First-principles data

Task: estimate the r2SCAN+rVV10 result for bismuth monosulfide (space group #164).
Answer: elastic constant (C11) 87.0 GPa, elastic constant (C12) 33.2 GPa, elastic constant (C13) 25.1 GPa, elastic constant (C33) 30.8 GPa, elastic constant (C44) 19.1 GPa and elastic constant (C14) 10.2 GPa

Q: What does r2SCAN+rVV10 give for Mn₂TiTe₆ (space group #12)?
A: The elastic constant (C46) is 7.4 GPa.

Task: estimate the r2SCAN+rVV10 result for Ba₂AlGeP (space group #11).
Answer: elastic constant (C11) 44.6 GPa, elastic constant (C12) 15.0 GPa, elastic constant (C13) 23.9 GPa, elastic constant (C22) 86.7 GPa, elastic constant (C23) 17.9 GPa and elastic constant (C33) 53.9 GPa

Task: estimate the r2SCAN meta-GGA result for HfTiB₃ (space group #63).
Answer: elastic constant (C11) 402 GPa, elastic constant (C12) 148 GPa, elastic constant (C13) 72.0 GPa, elastic constant (C22) 412 GPa, elastic constant (C23) 88.4 GPa and elastic constant (C33) 568 GPa

Q: What does r2SCAN+rVV10 give for C₂₂H₃₄Co₂N₂O₂₀ (space group #2)?
A: The elastic constant (C11) is 25.6 GPa, the elastic constant (C12) is 19.6 GPa, the elastic constant (C13) is 23.1 GPa, the elastic constant (C22) is 82.7 GPa, the elastic constant (C23) is 27.0 GPa and the elastic constant (C33) is 96.1 GPa.

Task: estimate the r2SCAN meta-GGA result for La2Y2Ge2O (space group I4/mmm).
Answer: elastic constant (C11) 166 GPa, elastic constant (C12) 47.9 GPa, elastic constant (C13) 39.8 GPa, elastic constant (C33) 115 GPa, elastic constant (C44) 33.1 GPa and elastic constant (C66) 63.7 GPa

Q: What does r2SCAN meta-GGA give for NaBi(SeO₄)₂ (space group #12)?
A: The elastic constant (C11) is 31.8 GPa, the elastic constant (C12) is 13.2 GPa, the elastic constant (C13) is 13.6 GPa, the elastic constant (C22) is 93.4 GPa, the elastic constant (C23) is 27.0 GPa and the elastic constant (C33) is 40.0 GPa.

Q: What does r2SCAN meta-GGA give for Rb3VO3S (space group P21/m)?
A: The elastic constant (C46) is -0.8 GPa.